Computed values

crystal; space group; case; functional; remark; electron work function [eV]; experimental value
(110)-oriented tetragonal mercury antimonide HgSb2 surface; No. 141; 10.3-Å-thick slab; HSE12s; -; 4.54; -
(110)-oriented orthorhombic Ru-Sn compound RuSn4 surface; No. 68; 11.0-Å-thick slab; r2SCAN+rVV10; -; 4.39; -
trigonal tantalum nickel sulfide Ta2NiS4; No. 164; sheet, 1 monolayer; HSE06+D3(BJ); doubtful; 5.89; -
(311)-oriented L12 ScRh3 surface; -; 5.8-Å-thick slab; r2SCAN+rVV10; -; 4.08; -
(10-10)-oriented hexagonal Mg-Y-Ir-Au compound Mg3Y3Ir2Au surface; No. 189; 19.1-Å-thick slab; r2SCAN+SOC; -; 2.97; -
(100)-oriented tetragonal Mg-Rh-Cu compound Mg4Rh3Cu surface; No. 139; 10.9-Å-thick slab; PBEsol; -; 4.19; -
(100)-oriented tetragonal NpOSe surface; No. 129; 7.6-Å-thick slab; PBEsol; doubtful; 4.55; -
(100)-oriented tetragonal barium oxide Ba2O surface; No. 129; 10.1-Å-thick slab; PBEsol; -; 2.09; -
(311)-oriented α-elemental chromium surface; -; 8.9-Å-thick slab; HSE06; -; 3.99; Cr (bcc, Im-3m): work function 4.6 eV
Rh-In compound Rh2In3; -; (0001) film, ca. 11 Å thick, outermost indium exchanged for aluminum; PBEsol; -; 4.63; -
(11-20)-oriented trigonal Rh-Co-Ni compound RhCo3Ni2 surface; No. 156; 6.3-Å-thick slab; r²SCAN; -; 4.44; -
Ta-Mo compound Ta4Mo; -; (100) film, film thickness ~11 Å, {210}-oriented with respect to the parent cubic axes, Ni in place of the outermost Ta; PBEsol; -; 4.52; -
(110)-oriented tetragonal Sc-Ag-Cu compound Sc4AgCu surface; No. 123; 9.1-Å-thick slab; PBEsol; -; 3.28; -
(100)-oriented tetragonal Nb-Mo compound Nb7Mo surface; No. 139; 4.6-Å-thick slab; r2SCAN+D3(BJ)-ATM; -; 4.46; -
(11-20)-oriented rhombohedral InSbSe2 surface; No. 166; 10.4-Å-thick slab; LDA; -; 4.32; -
Sc3Zr2N4; R-3m; (10-11) surface, 11.0 Å film; HISS; -; 3.76; -
VTlF2; -; (11-20) film, about 10 Å thick (on the ordered crystal's own axes), with Ga for the outermost Tl; HSE06; -; 2.90; -
orthorhombic PbO2 (plumbic oxide); No. 62; (100) slab, 12.2-Å-thick slab; WC; doubtful; 7.01; -
CoPd4Al5; P4/mmm; (110) surface, 4.2 Å film; HISS; doubtful; 4.81; -
hafnium zirconium niobium sulfide HfZrNbS6; -; neutral Nb antisite on the Zr site (Nb_Zr) in a sheet, supercell size: 36 atoms; r²SCAN; -; 5.63; -
(001)-oriented orthorhombic Au-Ga-Al compound Au3Ga2Al surface; No. 59; 5.2-Å-thick slab; N12; doubtful; 4.18; -
Ta3CSe3; -; neutral Se antisite on the C site (Se_C) in a sheet, supercell size: 28 atoms; r²SCAN; -; 5.02; -
(11-20)-oriented rhombohedral Sc-Hf-Pd compound Sc3HfPd4 surface; No. 166; 9.3-Å-thick slab; HSE06; -; 3.48; -
Ca5RhPd4; P4/mmm; (101) surface, 10.3 Å film; r2SCAN+rVV10; -; 2.88; -